Computed values

In11S16 (space group P-4m2) | r²SCAN | shear modulus 19 GPa | Young's modulus 50 GPa
Zr$_{4}$Cu$_{3}$ (space group I4/mmm) | r²SCAN | shear modulus 47 GPa | Young's modulus 123 GPa
Sc$_{2}$CoCuSn$_{2}$ (space group P$\bar{4}$m2) | r²SCAN | shear modulus 55 GPa | Young's modulus 137 GPa
CaIn$_{5}$O$_{8}$ (space group F$\bar{4}$3m) | r²SCAN | shear modulus 41 GPa | Young's modulus 113 GPa
Cd(H$_{2}$PO$_{2}$)$_{2}$ (space group C2/c) | r²SCAN+D4 | shear modulus 9 GPa | Young's modulus 24 GPa
Sr$_{3}$As$_{4}$ (space group Fdd2) | r²SCAN+rVV10 | shear modulus 26 GPa | Young's modulus 65 GPa
tetragonal HfNbO4 (space group I4_1md) | r²SCAN | shear modulus 86 GPa | Young's modulus 229 GPa
MnCo5Ga2 (space group P4/mmm) | r²SCAN | shear modulus 95 GPa | Young's modulus 243 GPa
Nb4GaC3 (space group P63/mmc) | r²SCAN | shear modulus 150 GPa | Young's modulus 370 GPa
ZrTi$_{2}$Bi (space group Cmcm) | r²SCAN | shear modulus 35 GPa | Young's modulus 94 GPa
BaYZn$_{2}$Ge$_{2}$ (space group P6$_{3}$/mmc) | r²SCAN | shear modulus 45 GPa | Young's modulus 110 GPa
beta-NaFeO2-type LiInS$_{2}$ | r²SCAN | shear modulus 18 GPa | Young's modulus 46 GPa